Simulation summary

Task: estimate the RPBE//rev-vdW-DF2 result for the reaction Si3H8* → SiH3SiHSiH3* + H* on Co/Si-terminated CoSi(100) precovered with 3.2 Me-amd per nm² (1.56 nm² cell, Me-amd: N,N'-dimethylacetamidinate) (remark: the layer rearranges into a lower form than its reference; the layer has a lower arrangement that the search missed; the barrier may be far too high, as the path may not begin at the reactant's lowest pose).
Answer: Ea of the reverse step, with the products adsorbed apart as the reference 1.36 eV